{"formula": "Nb2AlC MAX phase", "case": "silicon replacing aluminum, (0001) biaxial strain ε∥ = -0.75% (ordered-cell indexing), 1 of 8 sublattice sites", "xc": "PBE", "electronic DOS in a window of about ±0.4 eV centered on the Fermi energy [states/eV per atom]": 0.368}